Simulation summary

Within r2SCAN+rVV10, a freestanding (210)-oriented antipolar Pbca Hf0.5Zr0.5O2 thin film with a thickness of 8 cation layers (indexed with a = 10.0 Å, b = 5.2 Å, c = 5.1 Å, alternating Hf/Zr layers, coverage of 3 H2O per 73 Å² surface cell on each side) (remark: not checked against measurements; sensitive to the arrangement of H) is found to have an avg. bond length of OH bound to 3 cations (lower-E_vac face) of 2.28 angstrom and an average net Bader charge of OH with 3 cation neighbors at the lower-vacuum-level surface of -0.70 e.